Calculated properties

| compound | symmetry | theory | result | observed |
|---|---|---|---|---|
| La3 Ni2 Pd2 Si4 | Immm | r2SCAN | spectral reflectance R(λ) at 450 nm 40 %; spectral reflectance R(λ) at 550 nm 41 %; spectral reflectance R(λ) at 633 nm 46 %; spectral reflectance R(λ) at 650 nm 48 % | - |
| C10H14CuN4O12 | P-1 | r2SCAN+rVV10 | bulk modulus K 26 GPa | - |
| Co1 Fe6 Ru1 | R-3m | r2SCAN | reflectance dip wavelength 430 nm; reflectance at the dip minimum 51 % | - |
| Hf2 Se3 | C2/c | HSE06 | computed E_gap 0.0 eV | - |
| BaB2O3(OH)2 | P2/c | HSE06 | computed E_gap 6.7 eV | - |
| F1 O1 Y1 | Fddd | r2SCAN | G-modulus 59.0 GPa; elastic modulus (E) 154 GPa; Poisson's ratio (μ) 0.31; volumetric mass density 4.77 g/cm^3; incompressibility K 133 GPa; universal anisotropic index 0.35 | F1 O1 Y1 (rhombohedral, R-3m): density 5.23 g/cm³ (powder, X-ray density, X-ray diffraction) |
| Cl9 Ge3 V1 | Cc | r2SCAN+U+rVV10 | energy separation between the spin-up and spin-down valence band maxima 0.36 eV; opposite-spin CBM relative to the overall CBM 1.23 eV | - |
| C3 Mo1 Sc2 W1 | Cm | r2SCAN | average interband contribution to Im(ε) in the 800–2500 nm range 34 | - |